{"formula": "rutile IrO₂", "case": "P substitutional on O, 1 in every 16 substituted", "xc": "PBE", "electronic density of states near the Fermi level (within about 0.4 eV) [states/eV per atom]": 0.482}
{"formula": "Mg1 N4 Sr4 Zn1", "sg": "Cmmm", "xc": "r2SCAN", "ΔHf [eV atom⁻¹]": -0.71}
{"formula": "ZrSeTe", "case": "Bi substituting for Te in a sheet, under -2% of biaxial strain in its plane, 25% Bi", "xc": "PBE", "electronic density of states near the Fermi level (within about 0.4 eV) [states/eV per atom]": 0.385}
{"formula": "rhombohedral K2Sn2O3", "sg": "R-3m", "xc": "PBE", "ΔHf [eV atom⁻¹]": -1.45}
{"formula": "β-Si3N4", "sg": "P63/m", "case": "Ce substituting for Si, 1 in 12", "experimental value": "undoped Si3N4 (amorphous): band gap = 5.0 eV (approximate value)", "xc": "PBE+D3", "theoretical widest gap in the density of states around EF [eV]": 1.169, "theoretical E_LUMO − E_HOMO [eV]": 1.169}
{"formula": "Se2 Te3 Zn5(112̄0)", "sg": "R3m", "case": "thickness t = 4.2 Å", "xc": "PBE", "ionization energy [eV]": 5.44}
{"formula": "As2 Be1 Ge1(112̄0)", "sg": "R3m", "case": "thickness t = 7.6 Å", "xc": "rev-vdW-DF2", "remark": "doubtful: it includes the strain energy of another functional's geometry", "surface energy σ [J m-2]": 0.89}
{"formula": "Ag", "sg": "Fm-3m", "case": "(110) surface, 7.1 Å film", "experimental value": "Ag (Fm-3m): mean surface energy = 1.13 J/m² (solid-vapor)", "xc": "EAM (force field)", "surface energy σ [J m-2]": 0.76}
{"formula": "Ba1 Ge2 Zr1", "sg": "Pmn2₁", "xc": "PBE", "electronic density of states near the Fermi level (within about 0.2 eV) [states/eV per atom]": 0.592}
{"formula": "FeB-type TiSi(100)", "case": "thickness t = 9.7 Å", "xc": "BLYP", "surface energy σ [J m-2]": 1.83}
{"formula": "Ge7 Si3", "sg": "Cm", "xc": "HSE06@PBE", "theoretical widest gap in the density of states around EF [eV]": 0.993, "theoretical E_LUMO − E_HOMO [eV]": 0.993}
{"formula": "CuAu-ordered InGaP2", "sg": "P-4m2", "case": "neutral P vacancy, 32-atom cell, from the pure elements", "xc": "PBE+D3", "remark": "doubtful: it includes the strain energy of another functional's geometry", "formation energy E_f [eV]": 2.90}
{"formula": "wurtzite InAs", "sg": "P6₃mc", "case": "Si substitutional on In, Si doping level: 5.56%", "xc": "PBEsol", "lattice parameter a [Å]": 4.297, "unit cell dimension c [Å]": 6.985, "average distance from the dopant site to its 4 nearest neighbors [Å]": 2.418, "relative change in mean atomic volume [%]": -0.959}
{"formula": "Cs1 F4 H2 K1(100)", "sg": "I422", "case": "thickness t = 14.8 Å", "xc": "PBEsol", "remark": "doubtful: the cells may differ in a second way, such as a distortion that only some of them made, so their differences needn't come from the stated change", "ionization energy [eV]": 7.58}
{"formula": "Ge2Si", "sg": "Pmn21", "xc": "r2SCAN", "lattice parameter a [Å]": 3.952, "cell length b [Å]": 11.86, "unit cell dimension c [Å]": 5.577}
{"formula": "Hf1 Ni4 W1(100)", "sg": "C2/m", "case": "thickness t = 15.6 Å", "xc": "PBEsol", "WF [eV]": 4.98}
{"formula": "Ge1 Si1", "sg": "Iba2", "xc": "r2SCAN", "cell volume per atom [Å3/atom]": 19.6}
{"formula": "Pd1 Sn1(100)", "sg": "Pnma", "case": "thickness t = 6.1 Å", "xc": "PBEsol", "surface energy σ [J m-2]": 1.27}
{"formula": "As1 Ca1 S1 Y1(110)", "sg": "P4/mmm", "case": "thickness t = 11.4 Å", "xc": "PBEsol", "surface energy σ [J m-2]": 0.66}
{"formula": "Ge5 Si1", "sg": "Cm", "xc": "r2SCAN", "theoretical widest gap in the density of states around EF [eV]": 0.633, "theoretical E_LUMO − E_HOMO [eV]": 0.633}
{"formula": "Pd1 Pt1 S2 Se2(001)", "sg": "P2₁/c", "case": "thickness t = 11.3 Å", "xc": "LDA", "WF [eV]": 4.86}
{"formula": "C1 Hf2 N2 Ti1", "sg": "Imm2", "case": "neutral Ti-on-Hf antisite (site 2 of 2), 30-atom simulation cell", "xc": "PBE", "electronic density of states near the Fermi level (within about 0.4 eV) [states/eV per atom]": 0.321}
{"formula": "2H-SnS₂", "case": "ultrathin sheet, 1-layer-thick film", "experimental value": "SnS2 (P-3m1): band gap = 2.27 eV (monolayer)", "xc": "LAK", "theoretical energy gap [eV]": 2.26}
{"formula": "PtNiGe2", "sg": "Pmc21", "case": "(010) surface, 12.1 Å film", "xc": "PBE", "electronic density of states near the Fermi level (within about 0.2 eV) [states/eV per atom]": 0.562}